orthorhombic Cs2PdSe2 in Immm, no. 71 / r2SCAN meta-GGA / cell volume per atom: 32.8 Å3/atom
tetragonal SrZnGeS4 in I-4, no. 82 / mBEEF / cell volume per atom: 24.6 Å3/atom
monoclinic Ba2Sc2O5 in C2/m, no. 12 / DFT (PBEsol) / cell volume per atom: 16.1 Å3/atom
triclinic BeZnTeSe in P1, no. 1 / r2SCAN meta-GGA / cell volume per atom: 22.7 Å3/atom
SrPdZn2In in Imm2 / DFT (PBEsol) / cell volume per atom: 21.2 Å3/atom
Sb3AlN3P in P3m1 / PBE0 / cell volume per atom: 18.7 Å3/atom
orthorhombic HfAuNiCu in Pmmm, no. 47 / MS-PBEl / cell volume per atom: 14.9 Å3/atom
orthorhombic Ga3SbNAs3 in Pmm2, no. 25 / PET-OMat-S (machine-learned potential) / cell volume per atom: 22.2 Å3/atom
monoclinic LiSeAsS in Pm, no. 6 / r2SCAN meta-GGA / cell volume per atom: 20.9 Å3/atom
Hf3SnO8 in P2 / MACE-MPA-0 (machine-learned potential) / cell volume per atom: 12.4 Å3/atom
tetragonal TiNbO4 in I-4m2, no. 119 / DFT (PBEsol) (remark: doubtful: it relaxed to a cell whose proportions differ from the given one's by over 8%) / cell volume per atom: 12.1 Å3/atom
CdZnTe2 in P-4m2 / HSE06 hybrid DFT / cell volume per atom: 32.1 Å3/atom
orthorhombic In2AlBAs4 in Amm2, no. 38, (001) biaxial strain, ε = +2.25% / MACE-MPA-0+D3(BJ) (machine-learned potential) / cell volume per atom: 23.6 Å3/atom
rhombohedral NaAlHf2O6 in R3, no. 146 / DFT-LDA / cell volume per atom: 10.9 Å3/atom
tetragonal LaPtSi in I41md, no. 109 / MACE-MPA-0 (machine-learned potential) / cell volume per atom: 22.6 Å3/atom
orthorhombic Ti3GaB4 in Pmmm, no. 47 / PET-OMAD-S (machine-learned potential) / cell volume per atom: 10.0 Å3/atom